compound; symmetry; functional; result
Pd3Ag2Sn; Cmmm; r2SCAN meta-GGA; "color coordinate L* 80; CIELAB red-green coordinate a* -1; CIE 1976 b* coordinate 3; C* value in CIELAB color space 3"
MnNi9Si2; P4/mmm; r2SCAN meta-GGA; density of states at the Fermi level 0.64 per eV per atom
Mn2CrNpO8; Cmm2; r2SCAN+U; "distance to the convex hull 40 meV per atom; calculated density 6.65 g/cm³; E_form (SOC) -2.399 eV atom⁻¹"
Ca4AuIn; P2_1/m; r2SCAN meta-GGA; "absorption cross section per unit volume of a small sphere in water from 400 to 700 nm 41 μm²/μm³; absorption cross section per unit volume of a small sphere in water from 700 to 1350 nm 6.4 μm²/μm³"
WIr3; Pmmn; r2SCAN meta-GGA; "free-carrier plasma frequency 4.36 eV; root-mean-square Fermi velocity 4.56 ×10⁵ m/s; resistivity–mean free path product (ρλ) 12.4 ×10⁻¹⁶ Ω m²; minimum plasma energy ħω_p 4.24 eV; maximum plasma frequency 4.46 eV; product of resistivity and electron mean free path along the most favourable axis 11.9 ×10⁻¹⁶ Ω m²"
LaPt4GaAl2; R-3m; r2SCAN meta-GGA; "magnitude of e²qQ/h at the Ga site 3.02 MHz; highest Ga NQR frequency 1.51 MHz; electric field gradient V_zz at Al 2.45 ×10²¹ V/m²; (V_xx − V_yy)/V_zz at the Al site 0.00; magnitude of e²qQ/h at the Al site 8.68 MHz; highest Al NQR frequency 2.60 MHz"
VW3Cr2B4; Amm2; r2SCAN meta-GGA; "real part ε_1 of the complex permittivity for 633 nm light 0.38; imaginary dielectric function ε_2(633 nm) 20"
Zr4Au3In; P4/mmm; r2SCAN meta-GGA; "electron occupation of the 4d subshell per zirconium atom 3.1; occupied Zr 4d band center relative to the Fermi level -1.96 eV; electron occupation of the 5d subshell per gold atom 9.5; occupied Au 5d band center relative to the Fermi level -5.06 eV; electron occupation of the 5s subshell per indium atom 1.2; occupied In 5s band center relative to the Fermi level -6.08 eV"
HgSnI2; R3m; r2SCAN+rVV10; electron effective mass m* 0.32 m0
NbCoRhIn; F-43m; r2SCAN meta-GGA; "electron occupation of the 4d subshell per niobium atom 4.2; occupied Nb 4d band center relative to the Fermi level -2.77 eV; electron occupation of the 3d subshell per cobalt atom 7.8; occupied Co 3d band center relative to the Fermi level -2.35 eV; electron occupation of the 4d subshell per rhodium atom 8.3; occupied Rh 4d band center relative to the Fermi level -3.09 eV"
LaNbPt2Sn2; Pmn2_1; r2SCAN meta-GGA; "bulk-to-shear modulus ratio 2.35; longitudinal sound velocity 4.17 km s⁻¹; transverse wave speed c_T 2.17 km s⁻¹; average sound velocity 2.43 km s⁻¹; T_Debye 253 K; κ_min 0.58 W/m·K"
Na2Tl3Br5; C2/m; r2SCAN+rVV10; "electron occupation of the 6s subshell per thallium atom 1.9; Tl 6s-band center vs. VBM (occupied states) -3.72 eV; electron occupation of the 6p subshell per thallium atom 0.9; electron occupation of the 4p subshell per bromine atom 5.5; Br 4p-band center vs. VBM (occupied states) -1.86 eV"